DFT results

CoIn3La3Si2 [P-62m, hexagonal]; r²SCAN; average Bader volume per La atom 23.2 Å^3; average Bader volume per Co atom 18.4 Å^3; average Bader volume per In atom 24.3 Å^3; average Bader volume per Si atom 27.4 Å^3
C13H23N3O3 [P1, triclinic]; HSE06; calculated smallest direct gap 6.20 eV; calculated Eg^SOC 6.12 eV